DFT results

According to r²SCAN, amorphous Hf$_{0.53}$Sc$_{0.47}$O$_{1.442}$N$_{0.215}$ (remark: a learned potential made the glass) has a static dielectric constant of 20.3. According to r2SCAN with HSE06's shift, amorphous 89Al$_2$O$_3$–11La$_2$O$_3$ (mol%) (remark: a learned potential made the glass) has a refractive index at a wavelength of 633 nm of 1.731. At the r²SCAN level, amorphous In59Sn24Ge17 oxide (remark: a learned potential made the glass) shows a static dielectric constant of 14.8. According to r2SCAN with HSE06's shift, amorphous 67Al$_2$O$_3$–33Lu$_2$O$_3$ (mol%) (remark: a learned potential made the glass) has a computed optical band gap E$_g$ from the Tauc plot of 5.48 eV and a refractive index at a wavelength of 633 nm of 1.785. According to r2SCAN+rVV10, amorphous La$_{0.39}$Sc$_{0.34}$Hf$_{0.27}$O$_{0.654}$N$_{0.654}$ (remark: a learned potential made the glass) has a mass density of 6.525 g cm⁻³, a Young's modulus (Y) of 111 GPa, an average coordination number of the cations of 5.65, a bond length (mean) of 2.298 Å and a per-atom formation energy of -2.66 eV per atom. According to r2SCAN+rVV10, amorphous 75.8SiO$_2$–15.5P$_2$O$_5$–8.7Al$_2$O$_3$ (mol%) (remark: a learned potential made the glass) has a mass density of 2.290 g cm⁻³, a Young's modulus (Y) of 59.9 GPa, an average coordination number of the cations of 4.05, a bond length (mean) of 1.618 Å and a per-atom formation energy of -2.81 eV per atom. At the r2SCAN with HSE06's shift level, amorphous As33Sb28Se23S16 (remark: a learned potential made the glass; this method failed a lab check: Tauc gap, between like materials) shows a computed optical band gap E$_g$ from the Tauc plot of 1.09 eV. At the r²SCAN level, amorphous Al$_{0.7}$Y$_{0.23}$Sc$_{0.07}$O$_{0.673}$N$_{0.551}$ (remark: a learned potential made the glass) shows a static dielectric constant of 12.6. According to r2SCAN with HSE06's shift, amorphous Si56Al25Zr19 oxide (remark: a learned potential made the glass) has a computed optical band gap E$_g$ from the Tauc plot of 5.88 eV and a refractive index at a wavelength of 633 nm of 1.653. According to r2SCAN with HSE06's shift, amorphous 52.8SiO$_2$–22.7Al$_2$O$_3$–24.5CaO (mol%) (remark: a learned potential made the glass) has a computed optical band gap E$_g$ from the Tauc plot of 6.41 eV and a refractive index at a wavelength of 633 nm of 1.593. At the r2SCAN+rVV10 level, amorphous 46.4Al$_2$O$_3$–32.1La$_2$O$_3$–21.4ZrO$_2$ (mol%) (remark: a learned potential made the glass) shows a mass density of 4.776 g cm⁻³, a Young's modulus (Y) of 100 GPa, an average coordination number of the cations of 5.53, a bond length (mean) of 2.174 Å and a per-atom formation energy of -3.49 eV per atom. According to r²SCAN, amorphous 48.1Ta$_2$O$_5$–31.1SiO$_2$–20.7HfO$_2$ (mol%) (remark: a learned potential made the glass) has a static dielectric constant of 13.8. At the r2SCAN+rVV10 level, amorphous Zr66Al22Ti12 oxide (remark: a learned potential made the glass) shows a mass density of 4.918 g cm⁻³, a Young's modulus (Y) of 144 GPa, an average coordination number of the cations of 6.03, a bond length (mean) of 2.058 Å and a per-atom formation energy of -3.53 eV per atom. According to r2SCAN with HSE06's shift, amorphous Ge$_{31}$Sb$_{22}$Se$_{47}$ (remark: a learned potential made the glass; this method failed a lab check: Tauc gap, between like materials) has a computed optical band gap E$_g$ from the Tauc plot of 0.652 eV. According to r²SCAN, amorphous 56ZnO–31.1GeO$_2$–9.3MgO–3.6Ga$_2$O$_3$ (mol%) (remark: a learned potential made the glass) has a static dielectric constant of 12.1. At the r2SCAN+D3 level, amorphous Sb$_{14}$Ge$_{10}$Te$_{76}$ (remark: a learned potential made the glass) shows a computed energy gap excluding band tails of 0.84 eV.